Calculated properties

Q: What does ωB97M-V with measured sublimation enthalpies give for the reaction RuF5(gas) + 5/6 (CH3)2NNH2(gas) ⟶ Ru(solid) + 5/3 HCN(gas) + 5 HF(gas) (remark: this method missed its lab check)?
A: The enthalpy of reaction at 298 K is -4.00 eV.

Q: What does CCSD(T) with measured sublimation enthalpies give for the reaction Ir(MeCp)(chd)(g) → Ir(s) + chd(g) + cyclo[C(CH2)CHCHCHCH](g) + 1/2 H2(g) (chd: 1,3-cyclohexadiene)?
A: The enthalpy of reaction at 298 K is 1.29 eV.

Q: What does ωB97M(2) with measured sublimation enthalpies give for MoF6 (g) + 3 CH3CH2OH (g) = Mo (s) + 3 CH3CHO (g) + 6 HF (g) (remark: the same calculation in ωB97M-V missed its lab check)?
A: The enthalpy of reaction at 298 K is 2.01 eV.

Q: What does ωB97M(2) with measured sublimation enthalpies and rev-vdW-DF2's formation energy of the solid give for the reaction 6 Al(CH3)3(g) + 1/2 [ScBr3]2(g) → Al3Sc(s) + 3 AlBr(g) + 18 CH3(g) (remark: the same calculation in ωB97M-V missed its lab check)?
A: The enthalpy of reaction at 298 K is 36.13 eV.

Q: What does ωB97M-V with measured sublimation enthalpies give for the reaction Rh(CH2CHCH2)(CO)2(g) + 1/2 CH3OH(g) → Rh(s) + CH3CHCH2(g) + 1/2 HCHO(g) + 2 CO(g) (remark: this method missed its lab check)?
A: The enthalpy of reaction at 298 K is 0.03 eV.

Task: estimate the ωB97M(2) with measured sublimation enthalpies and rev-vdW-DF2's formation energy of the solid result for the reaction MoCl5(g) + 13/2 SiHCl3(g) → MoSi2(s) + 9/2 SiCl4(g) + 13/2 HCl(g) (remark: the same calculation in ωB97M-V missed its lab check).
Answer: enthalpy of reaction at 298 K -1.04 eV

Q: What does ωB97M-V with measured sublimation enthalpies and rev-vdW-DF2's formation energy of the solid give for the reaction Co(iPr-dad)2(g) + SiHCl3(g) → CoSi(s) + 2 CH3CN(g) + C2H4(g) + 5 C2H2(g) + 2 H2(g) + 3 HCl(g) + 2 NH3(g) (iPr-dad: 1,4-diisopropyl-1,4-diazabutadiene) (remark: this method missed its lab check)?
A: The enthalpy of reaction at 298 K is 14.59 eV.

Task: estimate the ωB97M-V with measured sublimation enthalpies and rev-vdW-DF2's formation energy of the solid result for the reaction 3 NiCp(NO)(g) + SiCl4(g) + 7/2 H2(g) → Ni3Si(s) + 3 CpH(g) + 3 NO(g) + 4 HCl(g) (remark: this method missed its lab check).
Answer: enthalpy of reaction at 298 K -0.48 eV

Task: estimate the ωB97M(2) with measured sublimation enthalpies and rev-vdW-DF2's formation energy of the solid result for the reaction Ni(dmap)2(g) + 2/3 Si3H8(g) → NiSi2(s) + 2 CH3N(CH3)CH2C(CH3)O(g) + 11/3 H2(g) (dmap: 1-dimethylamino-2-propoxide) (remark: the same calculation in ωB97M-V missed its lab check).
Answer: enthalpy of reaction at 298 K -0.01 eV

Task: estimate the CCSD(T) with measured sublimation enthalpies and rev-vdW-DF2's formation energy of the solid result for the reaction Pt(CH3)2(CO)2(g) + SiH3N(CH3)2(g) → PtSi(s) + CH3NCH2(g) + 2 CO(g) + 2 H2(g) + 2 CH3(g).
Answer: enthalpy of reaction at 298 K 2.88 eV

Task: estimate the ωB97M(2) with measured sublimation enthalpies and rev-vdW-DF2's formation energy of the solid result for the reaction Co(iPr-amd)2(g) + Al(CH3CH(CH2)CH3)3(g) → CoAl(s) + 3 CH3C(CH2)CH3(g) + 10/3 CH3CCH(g) + 2 CH3CN(g) + 2 HCN(g) + 47/6 H2(g) (iPr-amd: N,N'-diisopropylacetamidinate) (remark: the same calculation in ωB97M-V missed its lab check).
Answer: enthalpy of reaction at 298 K 13.31 eV

Task: estimate the CCSD(T) with measured sublimation enthalpies and rev-vdW-DF2's formation energy of the solid result for the reaction Al(C2H5)3(g) + Rh(CH2CHCH2)(CO)2(g) → RhAl(s) + CH3CHCH2(g) + 3 C2H4(g) + 2 CO(g) + H2(g).
Answer: enthalpy of reaction at 298 K 0.08 eV